Simulation summary

- Hf₂CuIn(100) slab (space group I4/mmm, tetragonal), 11.0 Å film: HSE06 hybrid DFT calculated energy band gap 0.0 eV
- zinc-blende InSb (space group F-43m), Cd substituting for In, 1 in 16: r2SCAN meta-GGA calculated ε(lowest unoccupied) − ε(highest occupied) 0.000 eV